Simulation summary

r²SCAN+D3(BJ) run on Nb₂TiSnS₈ (space group C2, #5), silver substitutional on tin, substituted fraction x = 1/4 finished: length of lattice vector a = 11.51 angstrom, unit-cell parameter b = 7.083 angstrom, cell length c = 6.083 angstrom, avg. dopant–NN distance (6 neighbors) = 2.685 angstrom, per-atom volume change ΔV/V0 = -0.010 %
r²SCAN0 run on tetragonal SiS2 (space group I-42d), Au substituting for Si, 1 in 8 finished: theoretical largest energy gap near the Fermi level = 2.567 eV, theoretical energy gap between occupied and unoccupied states = 0.000 eV, total spin moment per cell = 1 Bohr magnetons, largest local spin magnetic moment μ_spin = 0.129 Bohr magnetons
PBEsol+DMFT run on Al₂MnGe (001) surface (space group Cmcm, #63), 15.7 Å slab finished: theoretical Eg = 0.0 eV
hybrid DFT (HSE06) run on ZnNaKSe₂ (001) surface (space group C2/c, #15), 10.8 Å slab finished: theoretical Eg = 2.8 eV